DFT results

| formula | theory | remark | result |
|---|---|---|---|
| oxygen chemisorbed on a one-atom-thick rhodium overlayer on iridium on the (111) face of silver at +2 percent strain | BEEF-vdW (VASP, free layers: 2, k points: 12, layers: 4) | - | O adsorption energy at 1/4 ML coverage -2.29 eV; differential adsorption energy of oxygen on going from 1/4 to 1/2 monolayer -1.79 eV |
| oxygen on a monolayer of Ru on Ir(111) at +4% strain | the mean of r²SCAN and BEEF-vdW | - | O adsorption energy at 1/4 ML coverage -3.15 eV; differential adsorption energy of oxygen on going from 1/4 to 1/2 monolayer -2.47 eV; layer inversion energy for the two outermost layers under adsorbed oxygen 0.20 eV per atom |
| atomic oxygen on a Zn monolayer on Cu/Zn(0001) | the mean of r²SCAN and BEEF-vdW | the structure didn't stay intact | O adsorption energy at 1/4 ML coverage -1.88 eV; differential adsorption energy of oxygen on going from 1/4 to 1/2 monolayer -1.11 eV; layer inversion energy for the two outermost layers under adsorbed oxygen 0.52 eV per atom |
| chemisorbed O on 1 ML Mo/Pd(111) | the mean of r²SCAN and BEEF-vdW | - | O adsorption energy at 1/4 ML coverage -4.08 eV; differential adsorption energy of oxygen on going from 1/4 to 1/2 monolayer -4.08 eV; layer inversion energy for the two outermost layers under adsorbed oxygen 0.92 eV per atom |
| O on V(110) | HSE06 (VASP, free layers: 2, layers: 6) | - | O adsorption energy at 1/4 ML coverage -5.46 eV; work function change at 1/4 ML -0.44 eV |
| oxygen on a monolayer of Al on Rh(111) at +0.7% strain | the mean of r²SCAN and BEEF-vdW | - | O adsorption energy at 1/4 ML coverage -4.73 eV; differential adsorption energy of oxygen on going from 1/4 to 1/2 monolayer -4.63 eV; adsorption energy E_ads of the O added between 1/2 and 1 ML -4.82 eV; work function change at 1/4 ML 0.27 eV; perpendicular O vibrational frequency at 1/4 ML 479 1/cm; layer inversion energy for the two outermost layers under adsorbed oxygen 0.97 eV per atom |
| oxygen on Ag(111) at +3% strain | r²SCAN (VASP, free layers: 2, k points: 12, layers: 4) | - | O adsorption energy at 1/4 ML coverage -0.62 eV; work function change at 1/4 ML 1.12 eV |
| O-covered Ir–Os–Ir(111) surface under a strain of +2% | r²SCAN (VASP, free layers: 2, k points: 12, layers: 4, spin orbit: False) | - | O adsorption energy at 1/4 ML coverage -1.67 eV; perpendicular O vibrational frequency at 1/4 ML 490 1/cm |
| oxygen on Rh(111) at +4% strain | r²SCAN (VASP, four layers) | - | O adsorption energy at 1/4 ML coverage -2.33 eV; work function change at 1/4 ML 0.33 eV |
| O on Nb(110) under +2% strain | r²SCAN (VASP, four layers) | - | O adsorption energy at 1/4 ML coverage -5.16 eV; work function change at 1/4 ML -0.17 eV |
| oxygen on a monolayer of Tc on Ir(111) at +4% strain | HSE06 (our DFT code, free layers: 2, k points: 12, layers: 4) | - | O adsorption energy at 1/4 ML coverage -4.15 eV; differential adsorption energy of oxygen on going from 1/4 to 1/2 monolayer -3.69 eV; work function change at 1/4 ML -0.02 eV |
| oxygen on a monolayer of Pt on Ir on Pd(111) at +3.3% strain | the mean of r²SCAN and BEEF-vdW | - | O adsorption energy at 1/4 ML coverage -1.21 eV; differential adsorption energy of oxygen on going from 1/4 to 1/2 monolayer -0.83 eV; layer inversion energy for the two outermost layers under adsorbed oxygen -0.21 eV per atom |